Simulation summary

## C10H8Cl2F4Hg2O2 (space group P-1, No. 2)
r2SCAN+rVV10 results
mean Bader charge on mercury atoms: 0.75 e
mean Bader charge on hydrogen atoms: 0.05 e
mean Bader charge on carbon atoms: 0.42 e
mean Bader charge on oxygen atoms: -1.20 e
mean Bader charge on chlorine atoms: -0.51 e
mean Bader charge on fluorine atoms: -0.68 e

## Sc3Zr3In2 (space group Pmmm)
DFT (r2SCAN) results
mean Bader charge on scandium atoms: 1.13 e
mean Bader charge on zirconium atoms: 0.11 e
mean Bader charge on indium atoms: -1.87 e

## Rb3WF6 (space group P4/mnc, No. 128)
r2SCAN+U results
mean Bader charge on rubidium atoms: 0.91 e
mean Bader charge on tungsten atoms: 2.19 e
mean Bader charge on fluorine atoms: -0.82 e

## C2H9N5O7 (space group P-1, No. 2)
r2SCAN+rVV10 results
mean Bader charge on carbon atoms: 0.76 e
mean Bader charge on hydrogen atoms: 0.49 e
mean Bader charge on oxygen atoms: -0.64 e
mean Bader charge on nitrogen atoms: -0.29 e

## IrPdZnAl (space group P4mm, No. 99)
DFT (r2SCAN) results
mean Bader charge on iridium atoms: -1.69 e
mean Bader charge on palladium atoms: -0.99 e
mean Bader charge on zinc atoms: 0.53 e
mean Bader charge on aluminum atoms: 2.15 e

## C9H8INO2S (space group P-1)
r2SCAN+rVV10 results
mean Bader charge on carbon atoms: 0.28 e
mean Bader charge on hydrogen atoms: 0.05 e
mean Bader charge on oxygen atoms: -1.19 e
mean Bader charge on nitrogen atoms: -1.28 e
mean Bader charge on sulfur atoms: 0.41 e
mean Bader charge on iodine atoms: 0.31 e

## Y8NSe3S4 (space group R-3m, No. 166)
DFT (r2SCAN) results
mean Bader charge on yttrium atoms: 1.71 e
mean Bader charge on nitrogen atoms: -2.15 e
mean Bader charge on selenium atoms: -1.58 e
mean Bader charge on sulfur atoms: -1.71 e

## Mo2IrB2 (space group P4/mbm, No. 127)
DFT (r2SCAN) results
mean Bader charge on molybdenum atoms: 0.95 e
mean Bader charge on iridium atoms: -0.94 e
mean Bader charge on boron atoms: -0.48 e

## C36H34N4O4 (space group P-1, No. 2)
r2SCAN+rVV10 results
mean Bader charge on carbon atoms: 0.19 e
mean Bader charge on hydrogen atoms: 0.09 e
mean Bader charge on oxygen atoms: -1.20 e
mean Bader charge on nitrogen atoms: -1.32 e

## Ca4Au5Si2 (space group P2/m)
DFT (r2SCAN) results
mean Bader charge on calcium atoms: 1.43 e
mean Bader charge on gold atoms: -0.99 e
mean Bader charge on silicon atoms: -0.38 e

## Rb2Sb2OF10 (space group P2_1/c, No. 14)
DFT (r2SCAN) results
mean Bader charge on rubidium atoms: 0.94 e
mean Bader charge on antimony atoms: 3.35 e
mean Bader charge on oxygen atoms: -1.26 e
mean Bader charge on fluorine atoms: -0.73 e

## Zn3Al24O40 (space group Cm, No. 8)
DFT (r2SCAN) results
mean Bader charge on zinc atoms: 1.35 e
mean Bader charge on aluminum atoms: 2.58 e
mean Bader charge on oxygen atoms: -1.65 e

## C18H11BF5NO (space group P-1, No. 2)
r2SCAN+rVV10 results
mean Bader charge on carbon atoms: 0.18 e
mean Bader charge on hydrogen atoms: 0.09 e
mean Bader charge on boron atoms: 2.45 e
mean Bader charge on oxygen atoms: -1.36 e
mean Bader charge on nitrogen atoms: -1.52 e
mean Bader charge on fluorine atoms: -0.75 e

## BaAg4Sb3 (space group P4/mmm, No. 123)
r2SCAN+rVV10 results
mean Bader charge on barium atoms: 1.32 e
mean Bader charge on silver atoms: -0.07 e
mean Bader charge on antimony atoms: -0.34 e

## RhCu2 (space group P-3m1, No. 164)
DFT (r2SCAN) results
mean Bader charge on rhodium atoms: -0.20 e
mean Bader charge on copper atoms: 0.10 e

## MgHfNi2 (space group P4/mmm, No. 123)
DFT (r2SCAN) results
mean Bader charge on magnesium atoms: 1.55 e
mean Bader charge on hafnium atoms: 1.44 e
mean Bader charge on nickel atoms: -1.49 e

## V4Fe5Al (space group P4/mmm, No. 123)
DFT (r2SCAN) results
mean Bader charge on vanadium atoms: 0.85 e
mean Bader charge on iron atoms: -0.99 e
mean Bader charge on aluminum atoms: 1.53 e

## Hf6Ru5Ir (space group Immm)
DFT (r2SCAN) results
mean Bader charge on hafnium atoms: 1.60 e
mean Bader charge on ruthenium atoms: -1.52 e
mean Bader charge on iridium atoms: -2.04 e

## Sc2Co3Ga4 (space group Fmmm, No. 69)
DFT (r2SCAN) results
mean Bader charge on scandium atoms: 1.51 e
mean Bader charge on cobalt atoms: -0.52 e
mean Bader charge on gallium atoms: -0.36 e

## bixbyite gallia
DFT (r2SCAN) results
mean Bader charge on gallium atoms: 2.00 e
mean Bader charge on oxygen atoms: -1.33 e

## CsAg2CeCl6 (space group R-3, No. 148)
r2SCAN+U results
mean Bader charge on cesium atoms: 0.91 e
mean Bader charge on silver atoms: 0.61 e
mean Bader charge on cerium atoms: 2.10 e
mean Bader charge on chlorine atoms: -0.70 e

## Sr2Ca3Si4 (space group P2_1/c, No. 14)
DFT (r2SCAN) results
mean Bader charge on strontium atoms: 1.33 e
mean Bader charge on calcium atoms: 1.34 e
mean Bader charge on silicon atoms: -1.67 e

## Y(NH3)Br3 (space group P-1, No. 2)
r2SCAN+rVV10 results
mean Bader charge on yttrium atoms: 2.12 e
mean Bader charge on nitrogen atoms: -1.26 e
mean Bader charge on hydrogen atoms: 0.43 e
mean Bader charge on bromine atoms: -0.72 e

## AgPtAsS2 (space group Cmc2_1, No. 36)
DFT (r2SCAN) results
mean Bader charge on silver atoms: 0.44 e
mean Bader charge on platinum atoms: 0.08 e
mean Bader charge on arsenic atoms: 0.56 e
mean Bader charge on sulfur atoms: -0.54 e